{"formula": "α-quartz silicon dioxide", "sg": "P3221, trigonal", "case": "Ir_i defect, charge +1, spin 1, about C2 symmetry, nucleus: Ir with 2 O at 2.08 Å, part of the defect and with the most spin", "xc": "r²SCAN on HSE06 geometries", "remark": "transition-metal guests' couplings missed their lab check; the orbital term is left out, and may be large; the isotropic part lacks core polarization; in a test radical the isotropic part was over 25% off the all-electron value", "axial ¹⁹³Ir hyperfine coupling b (A∥ = a + 2b) [MHz]": 3.03}
{"formula": "amorphous silicon oxycarbide with 9% C and no H (modelled as Si42C10O64)", "case": "reaction Si-C + NH3 → Si-NH2 + H-C of one molecule with one Si-C bond, at one 1.89 Å bond picked as typical, with the attacked Si bonded to 3 O and 1 C, and the leaving C to 4 Si at angles of 107°, 114° and 117° to the bond", "xc": "r²SCAN+rVV10", "remark": "barely checked against measurements; the glass is a bond-switching model; probably about 0.2 eV too low, to judge by coupled cluster on molecules", "transition-state energy (relative to the free gas and the empty glass) [eV]": 2.83}
{"formula": "amorphous indium zinc oxide with an atomic In:Zn ratio of 1:2", "case": "O atom (bonded to 2 In and 3 Zn at 2.07 to 2.60 Å), defect-free, quenched sample 1", "xc": "LAK on r²SCAN geometries", "remark": "such values missed their lab check; a learned potential made the glass", "quadrupole coupling C_Q of ¹⁷O [MHz]": -2.54}
{"formula": "amorphous InGaZnO4 quenched at 270 K/ps", "case": "In atom (bonded to 5 O and 1 H; to 5 O without the defect; 2.06 Å from the defect) at interstitial H (charge -1; as H on metal; nearest metals Zn at 1.6 Å, In at 2.1 Å, Ga at 2.3 Å, Ga at 2.9 Å and Ga at 3.0 Å)", "xc": "HSE06 on r²SCAN geometries", "remark": "such values missed their lab check, which had only other elements; a learned potential made the glass; usually not the lowest form at this charge; the sign means little, as η is near 1", "quadrupole coupling C_Q of ¹¹⁵In [MHz]": 131}
{"formula": "gaseous GaCl(OH2)", "case": "name: aquachlorogallium", "xc": "B2GP-PLYP-D3(BJ)//ωB97X-D3(BJ)", "remark": "not checked against measurements", "vertical ionization energy [eV]": 9.31, "adiabatic ionization energy [eV]": 8.57, "adiabatic electron affinity (the anion is in loosely held pieces) [eV]": 0.29, "anion vertical detachment energy (the anion is in loosely held pieces) [eV]": 0.73}
{"formula": "gas-phase dissociative electron attachment e⁻ + TiCp(OH) → TiCp⁻ + OH", "xc": "CCSD(T)//ωB97X-D3(BJ)", "remark": "not checked against measurements; a ground state's spin is unsure", "thermochemical threshold energy at 0 K [eV]": 5.03}
{"formula": "gaseous germanium dichloride (GeCl2)", "case": "Ge atom (bonded to 2 Cl), isolated molecule", "xc": "r²SCAN ΔSCF on r²SCAN+rVV10 geometries", "remark": "a 3p hole stands in for the 3d one", "core-level Ge 3d5/2 binding energy (from the vacuum level, calibrated to one measured line) [eV]": 38.49, "core-level Ge 3d5/2 binding-energy shift (relative to Ge bonded to 4 H in gaseous GeH4) [eV]": 1.64, "initial-state part of the Ge 3d5/2 shift (relative to Ge bonded to 4 H in gaseous GeH4) [eV]": 1.79, "final-state (screening) part of the Ge 3d5/2 shift (relative to Ge bonded to 4 H in gaseous GeH4) [eV]": -0.15}
{"formula": "ordered Ge0.25Si0.75", "sg": "P-4m2, tetragonal", "case": "Cu_Ge defect, an ordered alloy", "xc": "DD-RSH-CAM", "remark": "a further charge may be stable; this method missed its lab check", "highest stable charge [e]": 0.00}
{"formula": "gas-phase reaction Pd(dmap)2 + H2O → Pd(OH)(dmap) + Hdmap", "case": "dmap: 1-dimethylamino-2-propoxo", "xc": "transition-state theory on CCSD(T)//PBE0-D3(BJ)", "remark": "not checked against measurements; the saddle lies below the separated products; the barrier from the reactants' complex may be much higher", "log10 of the rate per molecule in s⁻¹ under 100 Pa of the co-reactant (200 °C)": -10.7, "log10 of the rate per molecule in s⁻¹ under 100 Pa of the co-reactant (300 °C)": -7.0, "log10 of the rate per molecule in s⁻¹ under 100 Pa of the co-reactant (400 °C)": -4.4}
{"formula": "bixbyite In2O3", "sg": "Ia-3", "case": "Ge on In's site next to N on O's site, charge +3, spin 1/2, on the In site with 6 O at a mean 2.19 Å, about C1 symmetry, nucleus: In with 6 O at 2.11 to 2.33 Å, 3.19 Å from the atom with the most spin", "xc": "DD-PBE0 on HSE06 geometries", "quadrupole coupling eQVzz/h of ¹¹⁵In [MHz]": 234, "net spin on the atom (in its Voronoi cell) [electrons]": 0.006}
{"formula": "aqueous equilibrium [TiO(H2O)5]²⁺ + HSO4⁻ + H⁺ ⇌ [Ti(SO4)(H2O)5]²⁺ + H2O", "case": "ligand, in any protonation state: sulfate", "xc": "ωB97M-V/SMD//B3LYP-D4 with 12 explicit outer waters plus a DLPNO-CCSD(T) correction found without them", "remark": "not checked against measurements, and ωB97M-V/SMD's mean absolute error on binding constants is 1.8 log units; a species may have a lower form", "log10 of the equilibrium constant at 25 °C": -10.1}
{"formula": "Si(100)-(2×1), with one H on each dimer atom", "case": "etch step (*Si)2SiF2 + HF(g) → (*Si)SiF3 + *SiH (HF breaking the Si-Si back bond; once the site has reacted with 1 HF), 1.18 nm² cell", "xc": "ωB97M-V//r²SCAN+rVV10 with a CCSD(T) cluster correction", "remark": "r2SCAN+rVV10 missed its lab check on barriers", "activation barrier (from the adsorbed state) [eV]": 1.87, "transition-state energy (relative to the separated reactants) [eV]": 1.60, "reverse barrier [eV]": 2.88}
{"formula": "a-Al2O3 with an OH site density of 7.2 sites/nm²", "case": "H2O adsorbed on a full inhibitor layer of acetic acid (bound by AcOH + OH* → C2H3O2* + H2O; 5.4 per nm²), 1.11 nm² cell, gas at 10 Pa", "xc": "transition-state theory on ωB97M-V//r²SCAN+rVV10", "remark": "r2SCAN+rVV10 missed its lab check on layers' densities and losses; one patch of a glass that a learned potential made; the slab has a lower form", "log10 of the equilibrium fractional coverage by the intact molecule, ignoring reactions (250 °C)": -4.1}
{"formula": "gaseous ZnC5H13NO in the saturated vapor over solid Zn4(dmae)4(Me)4", "case": "molecular crystal, space group P42/n, 2 formula units per primitive cell", "xc": "PBE0-D4//rev-vdW-DF2", "remark": "the same calculation in rev-vdW-DF2 missed its lab check on differences between like compounds; melting and decomposition are ignored; this method overstates metal-organics' vapor pressures, on average over tenfold", "mole fraction (at the temperature where the vapor pressure is 1 Torr)": 0.034}
{"formula": "nitrogen adatom on a free-standing trigonal-prismatic (2H) MoS2 monolayer", "xc": "HSE06", "remark": "the same atoms are lower as another defect; such values missed their lab check", "transition level above valence band (+1/0) [eV]": 0.38, "transition level below conduction band (+1/0) [eV]": 1.84, "transition level relative to the vacuum level (+1/0) [eV]": -6.00, "transition level above valence band (0/-1) [eV]": 1.56, "transition level below conduction band (0/-1) [eV]": 0.66, "transition level relative to the vacuum level (0/-1) [eV]": -4.81}
{"formula": "interstitial Rh in amorphous Ru46W28N26", "case": "relaxed from the largest voids, mean over sites", "xc": "r2SCAN", "remark": "this method missed its lab check; a learned potential made the glass; the glass settled further at some sites; single hops understate the barrier to diffusion", "barrier of the easiest single hop [eV]": 1.23, "solution energy at the easiest hop's saddle (against bulk Rh) [eV]": 1.74}
{"formula": "breakdown of SiH3OH already adsorbed on molybdenum (321) into SiH3* and OH*", "xc": "rev-vdW-DF2", "remark": "this method missed its lab check; it probably has a faster way to split", "activation barrier from the adsorbed reactant [eV]": 0.25, "energy of the transition state relative to the gas-phase reactant [eV]": -2.15}
{"formula": "free-standing (111) slab of polar orthorhombic (Pca21) Hf0.5Zr0.5O2 with 5 cation layers", "case": "polar axis c, Hf and Zr in alternate planes, in-plane lattice relaxed, with areas as cut, bare", "xc": "r²SCAN+rVV10", "remark": "not checked against measurements; includes the effect of the field from its faces' net charge", "energy gained by relaxing the in-plane lattice [meV per cation]": 9.8}
{"formula": "amorphous Si36N22C28H54 (SiCN:H, [H] = 39 at.%)", "case": "reaction Si-H + HF → Si-F + H2 of one molecule with one Si-H bond, at one 1.5 Å bond picked for a low product, with the attacked Si bonded to 1 H, 2 N and 1 C, and the leaving H to 1 Si", "xc": "transition-state theory on r²SCAN+rVV10", "remark": "not checked against measurements; the glass is a bond-switching model; no tunnelling or back reaction", "log10 of the prefactor in s⁻¹ (including the zero-point term, 900 °C)": 12.3}
{"formula": "CdO4Pd3", "sg": "Pm-3n, cubic", "case": "r2SCAN structure", "xc": "r2SCAN", "remark": "it has a gap, or nearly one, in some functional, so may be no metal", "ballistic conductance per area (across the (001) plane) [×10¹⁵ S/m²]": 0.0718, "ballistic conductance per area (across the (110) plane) [×10¹⁵ S/m²]": 0.0745, "ballistic conductance per area (across the (111) plane) [×10¹⁵ S/m²]": 0.0754}
{"formula": "magnesium-doped ZrO2 in the polar Pca2_1 phase, Mg on 3.12% of cation sites with compensating V_O on 1.56% of O sites", "case": "(001) film at +2% biaxial strain, one quasi-random Zr31MgO63 cell, uniform polarization reversal with the polar and spacer layers swapping roles", "xc": "HSE06 on r²SCAN+rVV10 geometries", "calculated band gap (at the transition state) [eV]": 5.17}
{"formula": "unfunctionalized (0001) face of hexagonal La2O3", "case": "C atom (in C3H9Si; bonded to 3 H and Si; one of 2 alike) of the adsorbed product of the step SiMe3(NMe2) → SiMe3* + NMe2*, coverage 0.83 per nm²", "xc": "PBEsol ΔSCF on r²SCAN+rVV10 geometries", "remark": "not checked against measurements; the product may have lower forms; a little less sure, as it converged slowly", "core-level C 1s binding-energy shift (relative to C bonded to 3 H and Si in gaseous SiMe3(NMe2)) [eV]": -0.86}
{"formula": "freestanding AlN thin film with (11-20) orientation and 10 cation layers derived from the wurtzite structure (P63mc)", "case": "with 1 HF taken up on each face per 27 Å² cell", "xc": "r²SCAN+rVV10", "remark": "not checked against measurements", "spacing between cation layers 1 and 2 (counted from the surface, mean of both faces) [Å]": 1.457, "spacing between cation layers 2 and 3 (counted from the surface, mean of both faces) [Å]": 1.569, "spacing between cation layers 3 and 4 (counted from the surface, mean of both faces) [Å]": 1.547, "spacing between cation layers 4 and 5 (counted from the surface, mean of both faces) [Å]": 1.552, "spacing between cation layers 5 and 6 (counted from the surface, mean of both faces) [Å]": 1.550}
{"formula": "magnesium and vanadium co-doped AlN, hexagonal BN-like polymorph with planarity enforced, 33.3% and 16.7% of cation sites respectively", "case": "stress-free, one quasi-random Al24Mg16V8N48 cell", "xc": "r²SCAN+rVV10", "effective coordination number of Al": 4.6, "mean bond length of Al [Å]": 1.956, "effective coordination number of V": 4.4, "mean bond length of V [Å]": 1.895, "effective coordination number of Mg": 4.8, "mean bond length of Mg [Å]": 2.072}